Calculated properties

crystal  space group  system  theory  remark  result
SbSe  P3̄m1  -  r2SCAN+rVV10  -  calculated gap between filled and empty levels 0.000 eV
K₂ZnPo₂  Ibam  neutral vacant Zn site (Va_{Zn}), 30-atom supercell  LC-ωPBE  -  calculated gap between filled and empty levels 5.215 eV
Sn₄S₃Se₅  P3m1  As substitutional on Se (As_{Se}) (site 2 of 5), 1 out of 15  HSE06+D3(BJ)  -  calculated gap between filled and empty levels 0.000 eV
InAlPSb  Pmm2  Pb substitutional on In (Pb_{In}) (site 3 of 3), 1 out of 6  r²SCAN  -  calculated gap between filled and empty levels 0.000 eV
In₆GaAs₇  Cm  Se substitutional on As (Se_{As}) (site 3 of 7), 1 out of 21  HSE  -  calculated gap between filled and empty levels 0.000 eV
CuGeO₃  -  sheet  GAM  -  calculated gap between filled and empty levels 0.287 eV
Ba₄Pd₈SbS₁₅  Cm  -  GGA-PBEsol  -  calculated gap between filled and empty levels 0.000 eV
HgCrF₆  R3̄  neutral Ar at an interstitial site (Arᵢ), 32-atom supercell  B1WC  -  calculated gap between filled and empty levels 2.143 eV; net spin moment of the cell 8 μB; largest spin moment on one atom 1.916 μB
Sr₆Sn₂O  P2₁/c  neutral Sr-on-Sn antisite defect (Sr_{Sn}), 36-atom supercell  GGA-PBEsol  doubtful: the moment doesn't fit the electron count, so bands are partly filled on this k-mesh  calculated gap between filled and empty levels 0.000 eV
Cu₂CdGeTe₄  I4̄2m  Bi substitutional on Cd (Bi_{Cd}), 1 out of 4  HSE  -  calculated gap between filled and empty levels 0.000 eV
cubic ZnTe  -  Sn substitutional on Te (Sn_{Te}), 1 out of 16  GGA-PBEsol  -  calculated gap between filled and empty levels 0.000 eV
alpha-V₂O₅  Pmmn  Au substitutional on vanadium (Au_{V}), 1 out of 8  HSE  -  calculated gap between filled and empty levels 0.972 eV; net spin moment of the cell 2 μB; largest spin moment on one atom 1.068 μB